Computed values

B1 Cu1 S2 in I$\bar{4}$2d, point defect V$_{S}$, at the chemical potential limit most favorable to the defect by r2SCAN with HSE06 band edges (remark: further charges may be stable) -> formation energy with Fermi level at valence band top (charge +2) 1.10 eV, formation energy with Fermi level at valence band top (charge +1) 2.19 eV, formation energy with Fermi level at valence band top (charge 0) 2.65 eV, formation energy with Fermi level at valence band top (charge -1) 4.21 eV, formation energy with Fermi level at valence band top (charge -2) 6.51 eV
MgGeP2 in I-42d, Co on Mg's site, in the growth that favours it most by r2SCAN with HSE06 band edges -> formation energy with Fermi level at valence band top (charge -3) 8.09 eV
wurtzite beryllium oxide in P6$_3$mc, point defect F$_{O}$, at the chemical potential limit most favorable to the defect by r2SCAN with HSE06 band edges (remark: further charges may be stable) -> formation energy with Fermi level at valence band top (charge +1) -4.09 eV, formation energy with Fermi level at valence band top (charge 0) 4.29 eV, formation energy with Fermi level at valence band top (charge -1) 11.85 eV
KLaTe$_2$ (potassium lanthanum telluride) in R$\bar{3}$m, point defect V$_{La}$, at the chemical potential limit most favorable to the defect by r2SCAN+rVV10 with HSE06 band edges (remark: further charges may be stable) -> formation energy with Fermi level at valence band top (charge -3) 5.60 eV